Simulation summary

InGaPSb in P3m1, Pb substituting for Ga, under +2% of biaxial strain in the (0001) plane (on the ordered crystal's own axes), 1 in 9 | DFT (PBE) | mean density of states in a window of roughly ±0.4 eV centred on EF 0.201 states/eV per atom